- Na7Al2Sb5 in P21/m: r2SCAN+rVV10 shifted to the HSE06 gap zero-frequency electronic refractive index 3.10, high-frequency dielectric constant 9.60, index of refraction at 589 nm 3.78, birefringence in the long-wavelength limit 0.370, optical anisotropy Δn (589 nm) 0.387, direct absorption edge (α = 1 μm⁻¹) 1.41 eV
- orthorhombic LaAgSnTe3 in #63: r2SCAN+rVV10 closest Ag–Te contact distance 2.80 Å, closest La–Te contact distance 3.22 Å, closest Sn–Te contact distance 3.26 Å